Calculated properties

When a dilute Pd solute in orthorhombic RuB<sub>2</sub> is calculated with r2SCAN, the heat of solution of Pd on Ru's site is 1.55 eV, the heat of solution of Pd on Ru's site at saturation is 1.97 eV, the change of volume by one atom of Pd on Ru's site is 1.9 Å³ and the binding energy of Pd on Ru's site with a vacancy is 0.74 eV.